Computed values

HfZrCo2Ni2In2 [P-4m2] by r2SCAN -> average volume per atom 15.5 Å³ per atom
MgAu6 [P4/mmm], neutral Au vacancy (8-fold site), 28-atom cell by vdW-DF-cx -> DOS within ~0.4 eV of EF 0.266 states/eV per atom
Al₂TaTiC₄(010) surface [C2/m], 7.7 Å thick film by LDA (remark: doubtful: it includes the strain energy of another functional's geometry) -> surface energy σ 3.07 J/m2
TaBa₂Li₃N₄ [C2/c] by HSE06 -> enthalpy of formation -0.94 eV/atom